DFT results

r2SCAN predicts that the (0001) facet of BaGaGe (space group P6_3/mmc) (top layer half a plane of Ba, then Ge) has a tensile surface stress averaged over directions of 0.4 N/m.

r2SCAN predicts that the (110) facet of CrB-type GeY (space group Cmcm) (top layer Y, then Ge) has a tensile surface stress averaged over directions of 1.0 N/m.

r2SCAN predicts that the (101) facet of Pd4S (space group P-42_1c) (top layer half a plane of Pd, then Pd) has a tensile surface stress averaged over directions of 0.5 N/m.

r2SCAN gives the (110) facet of beta-Bi2O11Ti4 (top layer Bi, then O) a tensile surface stress averaged over directions of 1.0 N/m.

r2SCAN+rVV10 gives the (101) surface of BiIn2Te4 (space group P4/nnc) (ending in half a plane of Te over half a plane of In, half a plane of Te and Te) a tensile surface stress averaged over directions of 0.0 N/m.

r2SCAN gives the (101) facet of B11 AgTi (top layer Ti, then Ag) a tensile surface stress averaged over directions of 1.9 N/m.

r2SCAN predicts that the (001) facet of Cu3Si (space group I4/mmm) (top layer half a plane of CuSi, then 2 Cu) has a tensile surface stress averaged over directions of 1.0 N/m.

r2SCAN gives the (10-14) facet of C4Zr5 (space group R-3m) (top layer Zr (out of ZrC), then C (out of ZrC), Zr (out of ZrC), C (out of ZrC) and Zr) a tensile surface stress averaged over directions of -1.9 N/m.